Calculated properties

a-In-Zn-O (cation ratio In:Zn = 1:1), In atom (bonded to 5 O; 3.76 Å from the defect) at an O vacancy (charge 0; the missing O was bonded to 1 In and 3 Zn; nearest metals In at 1.5 Å, Zn at 1.9 Å, Zn at 2.2 Å, Zn at 2.9 Å and Zn at 3.3 Å) by HSE06 on r2SCAN geometries (remark: such values missed their lab check, which had only other elements; a learned potential made the glass) -> quadrupole coupling C_Q of ¹¹⁵In 179 MHz
a-In-Ga-O (cation ratio In:Ga = 2:1), In atom (bonded to 6 O; 3.99 Å from the defect) at an O vacancy (charge 0; the missing O was bonded to 3 In and 1 Ga; nearest metals In at 2.0 Å, In at 2.1 Å, In at 2.1 Å, Ga at 2.3 Å and Ga at 4.0 Å) by HSE06 on r2SCAN geometries (remark: such values missed their lab check, which had only other elements; a learned potential made the glass; it may ionize in a larger cell) -> quadrupole coupling C_Q of ¹¹⁵In 211 MHz
amorphous In-Ga-Zn oxide (In:Ga:Zn = 3:2:1), In atom (bonded to 5 O at 2.06 to 2.23 Å), defect-free, quenched sample 7 by LAK on r2SCAN geometries (remark: such values missed their lab check, which had only other elements; a learned potential made the glass) -> quadrupole coupling C_Q of ¹¹⁵In -113 MHz
low-density a-InGaZnO4 (ρ = 5.24 g/cm³), In atom (bonded to 5 O; 3.12 Å from the defect) at an O vacancy with one H 2.8 Å away (charge -1; as H on metal; the missing O was bonded to 2 Ga and 2 Zn; the metals nearest to the vacant site are Ga at 1.5 Å, Ga at 1.6 Å, Zn at 2.5 Å, Zn at 2.8 Å and Ga at 3.6 Å) by HSE06 on r2SCAN geometries (remark: such values missed their lab check, which had only other elements; a learned potential made the glass; metals trap two of the electrons, and in HSE06 such forms are almost never as stable as charge +1) -> quadrupole coupling C_Q of ¹¹⁵In -219 MHz
a-In-Zn-O (cation ratio In:Zn = 2:1), In atom (bonded to 5 O at 2.07 to 2.26 Å), quenched sample no. 4, free of defects by r2SCAN with semicore states (remark: such values missed their lab check, which had only other elements; a learned potential made the glass; the sign means little, as η is near 1) -> quadrupole coupling C_Q of ¹¹⁵In 268 MHz
a-In-Zn-O (cation ratio In:Zn = 5:1), In atom (bonded to 7 O; 3.62 Å from the defect) at interstitial H (charge +1; as a hydroxyl; nearest metals In at 2.7 Å, Zn at 2.7 Å, In at 2.8 Å, In at 2.9 Å and In at 3.2 Å) by LAK on r2SCAN geometries (remark: such values missed their lab check, which had only other elements; a learned potential made the glass; includes a lasting rearrangement of the glass; the sign means little, as η is near 1) -> quadrupole coupling C_Q of ¹¹⁵In 160 MHz
amorphous In-Zn oxide (In:Zn = 1:2), In atom (bonded to 5 O; 3.94 Å from the defect) at an O vacancy holding one H (charge -1; as H on metal; the missing O was bonded to 3 Zn; nearest metals Zn at 1.7 Å, Zn at 1.7 Å, Zn at 2.8 Å, Zn at 3.1 Å and In at 3.1 Å) by r²SCAN (remark: such values missed their lab check, which had only other elements; a learned potential made the glass; it may ionize in a larger cell; metals trap two of the electrons, and in HSE06 such forms are almost never as stable as charge +1; includes a lasting rearrangement of the glass) -> quadrupole coupling C_Q of ¹¹⁵In 322 MHz, field-gradient asymmetry η 0.74
amorphous In-Ga-Zn oxide (In:Ga:Zn = 3:1:2), In atom (bonded to 5 O; 3.59 Å from the defect) at an O vacancy with one H 2.1 Å away (charge -1; as H on metal; the missing O was bonded to 3 In; the metals nearest to the vacant site are In at 1.8 Å, In at 2.1 Å, In at 2.5 Å, In at 3.7 Å and In at 3.7 Å) by LAK on r2SCAN geometries (remark: such values missed their lab check, which had only other elements; a learned potential made the glass; the structure isn't a minimum in HSE06; it may ionize in a larger cell; metals trap two of the electrons, and in HSE06 such forms are almost never as stable as charge +1; the sign means little, as η is near 1) -> quadrupole coupling C_Q of ¹¹⁵In 180 MHz
a-In-Ga-O (cation ratio In:Ga = 3:1), In atom (bonded to 5 O; to 6 O without the defect; 3.38 Å from the defect) at interstitial H (charge -1; as a hydroxyl; nearest metals In at 2.3 Å, In at 2.4 Å, In at 2.7 Å, In at 2.9 Å and In at 2.9 Å) by LAK on r2SCAN geometries (remark: such values missed their lab check, which had only other elements; a learned potential made the glass; metals trap two of the electrons, and in HSE06 such forms are almost never as stable as charge +1) -> quadrupole coupling C_Q of ¹¹⁵In 185 MHz
amorphous multicomponent oxide with In, Ga and Zn cations in a mole ratio of 2:3:1, In atom (bonded to 5 O; 3.64 Å from the defect) at an O vacancy (charge 0; the missing O was bonded to 2 In, 1 Ga and 1 Zn; nearest metals Zn at 1.6 Å, Ga at 1.7 Å, In at 2.4 Å, In at 2.6 Å and In at 3.5 Å) by LAK on r2SCAN geometries (remark: such values missed their lab check, which had only other elements; a learned potential made the glass) -> quadrupole coupling C_Q of ¹¹⁵In -107 MHz
amorphous multicomponent oxide with In, Ga and Zn cations in a mole ratio of 4:2:3, In atom (bonded to 5 O; to 6 O without the defect; 2.13 Å from the defect) at an O vacancy with one H 3.4 Å away (charge -1; as H on metal; the missing O was bonded to 1 In, 1 Ga and 2 Zn; the metals nearest to the vacant site are In at 1.4 Å, In at 2.1 Å, In at 2.1 Å, Zn at 3.0 Å and Ga at 3.4 Å) by HSE06 on r2SCAN geometries (remark: such values missed their lab check, which had only other elements; a learned potential made the glass; metals trap two of the electrons, and in HSE06 such forms are almost never as stable as charge +1; the sign means little, as η is near 1) -> quadrupole coupling C_Q of ¹¹⁵In 267 MHz
a-In-Zn-O (cation ratio In:Zn = 1:5), In atom (with a share of the trapped electrons; neighbours O at 2.05, 2.11 and 2.18 Å; nearest metal Zn at 2.73 Å; 1.8 Å from the defect) at an O vacancy (charge 0; the missing O was bonded to 1 In and 3 Zn; nearest metals Zn at 1.7 Å, In at 1.8 Å, Zn at 2.1 Å, Zn at 2.2 Å and Zn at 3.2 Å) by r²SCAN (remark: such values missed their lab check, which had only other elements; a learned potential made the glass; includes a lasting rearrangement of the glass) -> quadrupole coupling C_Q of ¹¹⁵In 269 MHz, field-gradient asymmetry η 0.44
amorphous multicomponent oxide with In, Ga and Zn cations in a mole ratio of 3:1:1, In atom (bonded to 6 O; 3.81 Å from the defect) at interstitial H (charge -1; as H on metal; nearest metals Zn at 1.7 Å, In at 1.8 Å, Zn at 2.8 Å, Ga at 3.1 Å and In at 3.2 Å) by HSE06 on r2SCAN geometries (remark: such values missed their lab check, which had only other elements; a learned potential made the glass; usually not the lowest form at this charge) -> quadrupole coupling C_Q of ¹¹⁵In 271 MHz
amorphous multicomponent oxide with In, Ga and Zn cations in a mole ratio of 2:1:3, In atom (bonded to 5 O and 1 H; to 6 O without the defect; 2.36 Å from the defect) at an O vacancy holding two H (charge +2; as one H on metal and a hydroxyl; the missing O was bonded to 3 In and 1 Zn; nearest metals In at 2.0 Å, Zn at 2.3 Å, In at 2.4 Å, In at 2.8 Å and Zn at 2.8 Å) by LAK on r2SCAN geometries (remark: such values missed their lab check, which had only other elements; a learned potential made the glass) -> quadrupole coupling C_Q of ¹¹⁵In 157 MHz
amorphous In-Ga oxide (In:Ga = 1:2), In atom (bonded to 6 O; 3.89 Å from the defect) at interstitial H (charge -1; as a hydroxyl; nearest metals Ga at 2.3 Å, Ga at 2.5 Å, Ga at 2.5 Å, Ga at 2.6 Å and In at 3.0 Å) by LAK on r2SCAN geometries (remark: such values missed their lab check, which had only other elements; a learned potential made the glass; metals trap two of the electrons, and in HSE06 such forms are almost never as stable as charge +1; includes a lasting rearrangement of the glass) -> quadrupole coupling C_Q of ¹¹⁵In -211 MHz
amorphous multicomponent oxide with In, Ga and Zn cations in a mole ratio of 5:1:3, In atom (neighbours O at 2.07, 2.09, 2.09, 2.16 and 2.24 Å; nearest metal Zn at 2.98 Å; 2.87 Å from the defect) at interstitial H (charge +1; as a hydroxyl; nearest metals Ga at 2.5 Å, In at 2.6 Å, In at 2.6 Å, In at 2.9 Å and In at 3.1 Å) by LAK on r2SCAN geometries (remark: such values missed their lab check, which had only other elements; a learned potential made the glass) -> quadrupole coupling C_Q of ¹¹⁵In 183 MHz, field-gradient asymmetry η 0.78
amorphous multicomponent oxide with In, Ga and Zn cations in a mole ratio of 1:4:1, In atom (bonded to 5 O; 3.60 Å from the defect) at an O vacancy (charge +2; the missing O was bonded to 3 Ga; nearest metals Ga at 1.7 Å, Ga at 2.3 Å, Ga at 2.3 Å, Ga at 3.4 Å and Ga at 3.6 Å) by LAK on r2SCAN geometries (remark: such values missed their lab check, which had only other elements; a learned potential made the glass; the sign means little, as η is near 1) -> quadrupole coupling C_Q of ¹¹⁵In -194 MHz
amorphous multicomponent oxide with In, Ga and Zn cations in a mole ratio of 2:1:2, In atom (bonded to 6 O at 2.13 to 2.28 Å), quenched sample no. 6, free of defects by r2SCAN with semicore states (remark: such values missed their lab check, which had only other elements; a learned potential made the glass) -> quadrupole coupling C_Q of ¹¹⁵In -113 MHz
amorphous multicomponent oxide with In, Ga and Zn cations in a mole ratio of 10:1:1, In atom (bonded to 6 O; 3.36 Å from the defect) at an O vacancy holding one H (charge -1; as H on metal; the missing O was bonded to 4 In; nearest metals In at 2.0 Å, In at 2.0 Å, In at 2.5 Å, In at 2.5 Å and Zn at 3.4 Å) by r²SCAN (remark: such values missed their lab check, which had only other elements; a learned potential made the glass; it may ionize in a larger cell; metals trap two of the electrons, and in HSE06 such forms are almost never as stable as charge +1) -> quadrupole coupling C_Q of ¹¹⁵In -181 MHz, field-gradient asymmetry η 0.80
a-In-Ga-O (cation ratio In:Ga = 1:5), In atom (bonded to 5 O; 3.80 Å from the defect) at interstitial H (charge -1; as H on metal; nearest metals In at 1.8 Å, Ga at 2.5 Å, Ga at 2.7 Å, Ga at 2.9 Å and Ga at 3.0 Å) by HSE06 on r2SCAN geometries (remark: such values missed their lab check, which had only other elements; a learned potential made the glass; usually not the lowest form at this charge) -> quadrupole coupling C_Q of ¹¹⁵In 314 MHz
amorphous In-Ga-Zn oxide (In:Ga:Zn = 4:1:1), In atom (bonded to 5 O; 3.58 Å from the defect) at interstitial H (charge -1; as a hydroxyl; nearest metals Ga at 2.5 Å, Ga at 2.5 Å, In at 2.6 Å, In at 2.7 Å and In at 2.8 Å) by HSE06 on r2SCAN geometries (remark: such values missed their lab check, which had only other elements; a learned potential made the glass; the structure isn't a minimum in HSE06; metals trap two of the electrons, and in HSE06 such forms are almost never as stable as charge +1; the sign means little, as η is near 1) -> quadrupole coupling C_Q of ¹¹⁵In -291 MHz
amorphous In2O3 (a-In2O3), In atom (bonded to 4 O; to 5 O without the defect; 2.73 Å from the defect) at interstitial H (charge -1; as a hydroxyl; nearest metals In at 2.6 Å, In at 2.7 Å, In at 2.7 Å, In at 2.8 Å and In at 2.9 Å) by r²SCAN (remark: such values missed their lab check, which had only other elements; a learned potential made the glass; it may ionize in a larger cell; metals trap two of the electrons, and in HSE06 such forms are almost never as stable as charge +1; includes a lasting rearrangement of the glass) -> quadrupole coupling C_Q of ¹¹⁵In -216 MHz, field-gradient asymmetry η 0.73
amorphous multicomponent oxide with In, Ga and Zn cations in a mole ratio of 1:3:2, In atom (bonded to 6 O at 2.09 to 2.47 Å), quenched sample no. 6, free of defects by r2SCAN with semicore states (remark: such values missed their lab check, which had only other elements; a learned potential made the glass) -> quadrupole coupling C_Q of ¹¹⁵In 282 MHz
amorphous In-Ga-Zn oxide (In:Ga:Zn = 5:1:6), In atom (bonded to 5 O; 2.89 Å from the defect) at an O vacancy (charge 0; the missing O was bonded to 3 In and 1 Zn; nearest metals Zn at 1.6 Å, In at 2.1 Å, In at 2.3 Å, In at 2.8 Å and In at 2.9 Å) by HSE06 on r2SCAN geometries (remark: such values missed their lab check, which had only other elements; a learned potential made the glass) -> quadrupole coupling C_Q of ¹¹⁵In -163 MHz